DFT results

Ag4Mg2Ca3 (C2/m) / r²SCAN / optical reflectivity R at 450 nm: 76 % / optical reflectivity R at 550 nm: 77 % / optical reflectivity R at 633 nm: 76 % / optical reflectivity R at 650 nm: 77 %